{"formula": "KTiCd5", "sg": "P21/m", "xc": "DFT (r2SCAN)", "largest site-resolved magnetic moment [μB]": 0.78, "μ_0M_s [T]": 0.00, "absolute value of the spin polarization at E_F [%]": 0.00, "energy by which FM order is favored over the best competing order [meV per magnetic atom]": -28}